Simulation summary

Within DFT-HSE06, the Bi–vacancy pair (V_{Ge}–Bi_{Ge}) in Ge (energetically preferred configuration in each charge state) (remark: the spin is unsure) is found to have a (-/2-) CTL above the VBM of 0.43 eV, a pressure coefficient of ε(-1/-2) − EV of 5 meV/GPa and a pressure coefficient of EC − ε(-1/-2) of 45 meV/GPa.